DFT results

At the DD-r2SCAN level, the C(Ge)–Vac(Ge) pair in Ge (ground-state structure at each charge state q) (remark: the spin is unsure) shows a V_rel (q = 0) of -30.8 Å^3, a lower bound over defect orientations of the formation energy change per unit tensile biaxial strain in the (001) plane, defect charge 0 of 159 meV/%, an upper bound over defect orientations of the formation energy change per unit tensile biaxial strain in the (001) plane, defect charge 0 of 235 meV/%, a lowest slope of formation energy vs. tensile strain among defect orientations, uniaxial stress along [110], charge 0 of 17 meV/% and a strain sensitivity of the defect formation energy under [110] uniaxial tensile stress, signed maximum over orientations (q = 0) of 213 meV/%. At the TASK level, the F-decorated V_O near the interface of SiO2 on Si0.5Ge0.5(001) strained to match Si (Si0.5Ge0.5 side of interface 1, d = 0.3 Å) (remark: one site in one model; the same calculation in HSE06 missed its lab check) shows a (+1/-1) charge transition level above the VBM of Si0.5Ge0.5 of 0.14 eV. At the r2SCAN+rVV10 level, the etch step HCl(g) → Cl (on 1 Hf) + H (on 1 O), with the surface's Hf-F and Hf-F formed, and O-Hf and Hf-F parted (HCl splitting its H-Cl bond, starting over Hf and O) on fluorinated (-111) surface of monoclinic HfO2 with 18.3 F atoms per nm² (surface area of 1.31 nm² per cell) (remark: not checked against measurements; a higher saddle may lie on the way; the saddle covers only a later part of the step; the surface is metastable, as it has a lower form) shows an energy barrier from the adsorbed state of 1.01 eV, a transition state energy with respect to the separated reactants of 0.61 eV and an E_a,overall (largest rise from any state to a later one) of 1.01 eV. According to LAK on r2SCAN geometries, an O atom (bonded to 3 Ga at 1.86 to 1.95 Å) in a-InGaZnO (In:Ga:Zn = 1:4:1) (defect-free, melt-quenched sample 8) (remark: such values missed their lab check; a learned potential made the glass) has a ¹⁷O quadrupole coupling C_Q (eQV_zz/h) of 5.75 MHz. At the r2SCAN+rVV10 level, Ruddlesden-Popper Sr5Ti4O13 with 1 Pb for Sr in 2 formula units (stress-free, space group P1, the ideal Ruddlesden-Popper cell's axes a ≤ b) (remark: this method missed its lab check; the cell is polar, so this may be a frozen ferroelectric's response) shows a polar soft-mode frequency ω_SM along a of 52 1/cm, a b-axis soft-mode frequency of 47 1/cm, a soft-mode frequency (E ∥ c) of 81 1/cm, a fractional soft-mode contribution to ε_ion along a of 0.24, a fractional soft-mode contribution to ε_ion along b of 0.53 and a Δε_soft/ε_ion along c of 0.14. At the HSE06 ΔSCF on r2SCAN+rVV10 geometries level, a Sb atom (in Br2Sb; bonded to 2 Br, and to O of the surface) of the adsorbed product of the step O-H* + SbBr3 → O-SbBr2* + HBr on α-cristobalite SiO2(101) with 4.9 single silanols per nm² (coverage 0.61 per nm²) (remark: not checked against measurements; the product may have lower forms; less sure, as electrons probably drifted into a level that the hole pulls down) shows a Sb 3d5/2 chemical shift referenced to the antimony atom bonded to 3 Br in the free SbBr3 molecule of -0.70 eV. According to r²SCAN, Ru at the Σ17 (410)[001] symmetric tilt grain boundary in fcc Cu (most stable site, one solute atom per 0.79 nm²) has a r_min(Ru–Cu) measured from the solute of 2.63 Å, a Ru solute charge from Bader analysis of -0.02 e, a Hirshfeld magnetic moment of the Ru solute of 1.37 Bohr magnetons and a Voronoi volume V_V of solute Ru of 14.7 Å^3. According to r2SCAN+rVV10, the etch step *NH + HI(g) → I (on 1 Ga) + *NH-H (HI splitting its H-I bond) on F/H-terminated GaN(10-10) (one F per surface Ga, one H per surface N) (simulation cell of 0.99 nm²) has a N-H distance at the transition state (a bond that the reaction forms) of 1.22 Å, a scissile I–H bond length in the transition structure of 1.97 Å and a lower-bound value of the transition structure's imaginary frequency of 484 1/cm.